{"compound": "gas-phase dissociative electron attachment e⁻ + NbMe2 → NbMe + CH3⁻", "method": "ωB97M-V//ωB97X-D3(BJ)", "remark": "not checked against measurements", "thermochemical threshold energy at 0 K [eV]": 2.77}
{"compound": "the gas-phase dissociative electron attachment e⁻ + MoF5 → MoF4 + F⁻", "method": "ωB97M-V//ωB97X-D3(BJ)", "remark": "not checked against measurements", "thermochemical threshold energy at 0 K [eV]": 0.62}
{"compound": "the gas-phase dissociative ionization e⁻ + As(vinyl)2 → As(vinyl)⁺ + C2H3 + 2 e⁻", "method": "r2SCAN-D4//ωB97X-D3(BJ)", "remark": "not checked against measurements", "thermochemical threshold energy at 0 K [eV]": 11.36}
{"compound": "gas-phase dissociative electron attachment e⁻ + AlCl2(OSiMe3) → AlCl(OSiMe3) + Cl⁻", "method": "r2SCAN-D4//ωB97X-D3(BJ)", "remark": "not checked against measurements", "thermochemical threshold energy at 0 K [eV]": 1.38}
{"compound": "the gas-phase ion-pair formation e⁻ + AlH2Et → AlH2⁻ + C2H5⁺ + e⁻", "method": "r2SCAN-D4//ωB97X-D3(BJ)", "remark": "not checked against measurements", "thermochemical threshold energy at 0 K [eV]": 10.29}
{"compound": "gas-phase ion-pair formation e⁻ + Al(NMe2) → Al⁺ + NMe2⁻ + e⁻", "method": "B2GP-PLYP-D3(BJ)//ωB97X-D3(BJ)", "remark": "not checked against measurements", "thermochemical threshold energy at 0 K [eV]": 9.19}
{"compound": "gas-phase ion-pair formation e⁻ + MeOCH2CH2OMe → CH3OCHCH2OCH3⁺ + H⁻ + e⁻", "system": "parent molecule: 1,2-dimethoxyethane", "method": "r2SCAN-D4//ωB97X-D3(BJ)", "remark": "not checked against measurements", "thermochemical threshold energy at 0 K [eV]": 9.52}
{"compound": "the gas-phase dissociative electron attachment e⁻ + IrO2Cl → IrOCl + O⁻", "method": "r2SCAN-D4//ωB97X-D3(BJ)", "remark": "not checked against measurements", "thermochemical threshold energy at 0 K [eV]": 3.74}
{"compound": "Sb⁺ production in the gas phase through e⁻ + SbI → Sb⁺ + I + 2e⁻", "method": "ωB97M-V//ωB97X-D3(BJ)", "remark": "not checked against measurements; an atom's spin-orbit lowering may be too small", "thermochemical threshold energy at 0 K [eV]": 10.59}
{"compound": "gas-phase ion-pair formation e⁻ + BH3(NMe3) → BH2(NMe3)⁺ + H⁻ + e⁻", "method": "B2GP-PLYP-D3(BJ)//ωB97X-D3(BJ)", "remark": "not checked against measurements", "thermochemical threshold energy at 0 K [eV]": 8.80}
{"compound": "the gas-phase dissociative electron attachment e⁻ + Ni(PF3) → Ni + PF3⁻", "method": "PBE0-D3(BJ)//ωB97X-D3(BJ)", "remark": "not checked against measurements; the double hybrid and the other functionals disagree", "thermochemical threshold energy at 0 K [eV]": 1.30}
{"compound": "gas-phase dissociative ionization e⁻ + Zr(OMe)3(SMe) → Zr(OMe)2(SMe)⁺ + OCH3 + 2 e⁻", "method": "r2SCAN-D4//ωB97X-D3(BJ)", "remark": "not checked against measurements", "thermochemical threshold energy at 0 K [eV]": 10.66}